According to HSE06 on r2SCAN geometries, an In atom (bonded to 6 O at 2.02 to 2.57 Å) in underdense amorphous InGaZnO4 of density 4.75 g/cm³ (defect-free, melt-quenched sample 3) (remark: such values missed their lab check, which had only other elements; a learned potential made the glass) has a ¹¹⁵In quadrupolar coupling constant C_Q of -239 MHz.